Calculated properties

When a near-interface oxygen vacancy in the Al$_{2}$O$_{3}$/As-terminated GaAs(001) stack (2.2 Å into the amorphous Al2O3 from interface 1, the upper As-terminated (001) face of GaAs against Al2O3, at a site bonded to 4 Al) is calculated with TASK (remark: one site in one model; shallow levels aren't counted; a nearby site is lower; a lower state of another sort isn't counted; includes a wider rearrangement of the stack; a lower structure may be missing), the charge state with minimum formation energy at the GaAs VBM is 2 e and the stable defect charge state at E$_{F}$ = E$_{C}$ of GaAs is 0.00 e. We ran HSE06 on interstitial H near the interface of HfO2 on Ga-terminated GaAs(001) (2.5 Å into the GaAs from interface 2, the lower cation-terminated (001) face of GaAs against HfO2, bonded to 1 As at charge +1, bonded to 1 Ga at charge -1) (remark: one site in one model; shallow levels aren't counted; its depth differs with its charge) and found that its charge state with minimum formation energy at the GaAs VBM is 1 e and its stable defect charge state at E$_{F}$ = E$_{C}$ of GaAs is -1 e.